{"formula": "Re2O3NF2", "sg": "Pmmm, #47", "xc": "r2SCAN+rVV10", "calculated density [g/cm3]": 7.01, "energy relative to competing phases [meV per atom]": 175, "cohesive energy (E_coh) [eV atom⁻¹]": 5.38, "density of states at the Fermi energy [per eV per atom]": 0.30}